First-principles data

r2SCAN predicts that the BaCu<sub>4</sub>Si (10-11) surface (P-6m2, No. 187) has a surface formation energy of 0.74 J m⁻².
r2SCAN predicts that the normal spinel magnesium orthostannate (110) surface (Fd-3m, No. 227) has a surface formation energy of 1.68 J m⁻².